Nb$_2$S$_2$IBr (space group Imm2) by r2SCAN+rVV10 → net magnetic moment 0.00 μB per atom